Calculated properties

MS0 run on HfTiN2O (I4mm) (remark: doubtful) finished: electron effective mass = 0.36 m_e
TM run on Mg2SnGeO6 (R3) (remark: doubtful: the cell isn't fully relaxed) finished: electron effective mass = 0.31 m_e
DFT-LDA run on In3Ga2AlP2As4 (P1) finished: electron effective mass = 0.05 m_e
GGA-PBEsol run on CaCdO2 (P3121) finished: electron effective mass = 0.37 m_e
EV93 run on Ca2AuN (R-3m) finished: electron effective mass = 0.20 m_e
GGA-PBEsol run on BaSiCl5F (I4mm) (remark: doubtful) finished: electron effective mass = 0.81 m_e
r2SCAN+D3(BJ)-ATM run on gallium vanadate (Cmcm) (remark: doubtful) finished: electron effective mass = 3.41 m_e
TASK run on NiPtBr6 (R-3) (remark: not the ground state) finished: electron effective mass = 1.36 m_e
TASK run on RbNa2As (Fm-3m) finished: electron effective mass = 0.21 m_e
r²SCAN run on HfZrGe2O8 (I-4m2) finished: electron effective mass = 0.53 m_e
GGA-PBEsol run on LiInSeTe (R3m) finished: electron effective mass = 0.12 m_e
SG4 run on Ag2POF5 (Imm2) finished: electron effective mass = 0.58 m_e
GGA-PBEsol run on RbIrSe2 (P-3m1) finished: electron effective mass = 0.35 m_e
r²SCAN run on LaYV2O8 (I-4m2) finished: electron effective mass = 1.21 m_e
mBEEF run on ZrVI6 (P-31m) (remark: not the ground state) finished: electron effective mass = 0.93 m_e
r²SCAN run on Zn2InNO2 (Cmc21) finished: electron effective mass = 0.10 m_e